We ran HSE06 on Ag₂ZnIn₂S₅ (C222₁, no. 20) and found that its theoretical band gap is 1.7 eV.
We ran Boltzmann equation in r²SCAN+rVV10 on MgZn4Te5 (I-4) (temperature: 300) and found that its mean lattice thermal conductivity in r2SCAN with dispersion forces at 300 K is 14.6 W/(m K), its lattice thermal conductivity in its worst direction at 300 K by the Boltzmann equation in r2SCAN is 14.10 W/(m K), its ratio of the best direction's lattice thermal conductivity to the worst's at 300 K by the Boltzmann equation in r2SCAN is 1.06, its mean width of the phonons, as a share of their frequency, at 300 K by the Boltzmann equation in r2SCAN is 1.06 % and its share of the lattice thermal conductivity that is tunnelling between modes at 300 K by the Boltzmann equation in r2SCAN is 0.80 %.